DFT results

The band of the symmetric Hf-O stretch of O bonded to C and Hf (one mode per cell) at the reacting site after the step N-H* + Hf(OMe)4 → N-Hf(OMe)3* + MeOH on β-Si3N4(0001) with 6.0 NH2 and 6.0 NH per nm² (1.5 nm² cell) was studied in r2SCAN+rVV10 (remark: the product may have lower forms), where its ⟨d⟩ of the stretching bonds equals 2.011 Å and its interatomic force constant along the bond axis, from the Cartesian Hessian equals 13.1 eV/Å².
Within r2SCAN+rVV10, the band of the Hf-O stretch of OH bonded to Hf (the 3rd highest in wavenumber of 3 such; 2 modes per cell) at the reacting site before the step Hf-O-H* + HfCl4 → Hf-O-HfCl3* + HCl (earlier: HfCl4 binds at O-H and loses Cl as HCl, then H2O replaces the grafted group's Cl with OH, releasing HCl (three times)) on SiO2(101) (α-cristobalite, 4.9 single silanols/nm²) (A_cell = 1.6 nm²) is found to have a ⟨d⟩ of the stretching bonds of 2.013 Å, an interatomic force constant along the bond axis, from the Cartesian Hessian of 15.4 eV/Å² and a share of the assigned vibration in the band of 62 %.
The band of the Si-Si stretch of SiH3 bonded to Si (one mode per cell) at the reacting site after the step Si2H6(g) → Si2H5* + H* (at the two atoms of one dimer (bare Si and bare Ge)) on Si(001)-(2×1) slab with the remaining surface sites passivated by hydrogen (A_cell = 2.4 nm²) was studied in r2SCAN+rVV10 (remark: the product may have lower forms), where its ⟨d⟩ of the stretching bonds equals 2.337 Å, its interatomic force constant along the bond axis, from the Cartesian Hessian equals 9.6 eV/Å² and its share of the assigned vibration in the band equals 76 %.
Within DFT-PBEsol, the band of the antisymmetric C-H stretch of CH3 bonded to N (the 2nd highest in wavenumber of 3 such; one mode per cell) at the reacting site after the step O-H* + Hf(NEtMe)4 → O-Hf(NEtMe)3* + HNEtMe on dimerized Ge(100)-(2×1) slab with one Ge–OH and one Ge–H bond per dimer (all Ge–OH on the same side of the row) (A_cell = 1.3 nm²) (remark: the product may have lower forms) is found to have a ⟨d⟩ of the stretching bonds of 1.107 Å.
The band of the S-C stretch of CH2 bonded to C and S (mixed with the rock of CH3 bonded to C; skeletal bend at Hf bonded to six O and S; one mode per cell) at the reacting site after the step OH* + EtSH → SEt* + H2O on hydroxylated monoclinic HfO2(-111), with 2.3 terminal OH and 2.3 bridging OH per nm² (1.3 nm² cell) was studied in rev-vdW-DF2 (remark: the product may have lower forms), where its ⟨d⟩ of the stretching bonds equals 1.839 Å.